r2SCAN+D3(BJ)-ATM predicts that MgLiAgTiSe4 (I-4) (remark: doubtful: it includes the strain energy of another functional's geometry) has a MgAg2TiSe4–MgLi2TiSe4 mixing energy (I-4 endmembers as reference) of -3.201 meV/atom.